DFT results

* Sc₂Al (P6₃/mmc, No. 194): AM05 formation enthalpy -0.35 eV atom⁻¹
* PbSi₂C₃ (P3m1, No. 156): PBEsol+D3 lowest q = 0 optical phonon frequency ν_opt (minus sign if imaginary) 104.7 cm^-1
* Ta₂O₅ (C2/m, No. 12): PBE (remark: without LO-TO splitting) top zone-centre optical mode 963 cm^-1
* ordered W₀.₅Mo₀.₅S₂ (R3m, No. 160), +1.2% biaxial strain in the (0001) plane: PBE+D3(BJ) harmonic average of the effective mass of holes over crystal directions 0.603 m_0, strain energy 4.326 meV per atom, avg. in-plane stress (+ = tension) 3.409 GPa